Computed values

Task: estimate the DFT (r2SCAN) result for Sc₁₁Nb₃O₂₄ (P1).
Answer: ε(0) 30

Task: estimate the r2SCAN and r2SCAN+rVV10 result for Cu₂WSe₄ (P4̄2m).
Answer: ε(0) 7

Task: estimate the r2SCAN and r2SCAN+rVV10 result for BaAg2TiSe3S (P1).
Answer: ε(0) 14

Q: What does r2SCAN and r2SCAN+rVV10 give for Bi₄SnSe₇ (P3̄m1)?
A: The ε(0) is 82.

Task: estimate the r2SCAN and HSE06 result for Gd2W3O12 (Pbcn).
Answer: ε(0) 6

Task: estimate the DFT (r2SCAN) result for weberite-type La₃TaO₇ (remark: has imaginary modes).
Answer: ε(0) 64

Q: What does DFT (r2SCAN) give for CuScSeS (C2/m)?
A: The ε(0) is 17.

Q: What does r2SCAN+U and HSE06 give for NiCr₂O₄ (Ima2)?
A: The ε(0) is 9.

Q: What does r2SCAN and r2SCAN+rVV10 give for GeP₂Se₆ (R3)?
A: The ε(0) is 14.

Task: estimate the r2SCAN+U and HSE06 result for YFeW₂O₈ (P1̄).
Answer: ε(0) 21

Q: What does DFT (r2SCAN) give for CsYP₂O₇ (P2₁/c)?
A: The ε(0) is 7.

Task: estimate the r2SCAN+U and PBEsol+U result for Ca3MoN3 (Cmcm).
Answer: ε(0) 20

Q: What does DFT (r2SCAN) give for KAlAs2O7 (P-1)?
A: The ε(0) is 10.

Task: estimate the DFT (r2SCAN) result for LiInO2 (I41/amd).
Answer: ε(0) 22

Task: estimate the DFT (r2SCAN) result for BaPdO₂ (Cmcm).
Answer: ε(0) 10

Q: What does DFT (r2SCAN) give for PdAs₂O₆ (Pmna)?
A: The ε(0) is 6.

Task: estimate the r2SCAN+U and HSE06 result for Y₂MnGe₄O₁₂ (Cmme).
Answer: ε(0) 12

Experiment gives AgCl (Fm-3m) a static permittivity of 12.3 (cerargyrite).
Q: What does DFT (r2SCAN) give for rock-salt AgCl?
A: The ε(0) is 11.

Task: estimate the r2SCAN+U and HSE06 result for Mg₂SnVO₆ (P1).
Answer: ε(0) 17

Task: estimate the DFT (r2SCAN) result for Cu₃PSe₃S (Cm).
Answer: ε(0) 14

Q: What does r2SCAN+rVV10 and HSE06 give for NiNF (P3̄m1)?
A: The ε(0) is 7.

Task: estimate the DFT (r2SCAN) result for zircon-type ScPO₄ (I4₁/amd).
Answer: ε(0) 11

Q: What does DFT (r2SCAN) give for Ba₃La₄O₉ (R3)?
A: The ε(0) is 29.

Task: estimate the DFT (r2SCAN) result for LiLaO₂ (P2₁/c).
Answer: ε(0) 20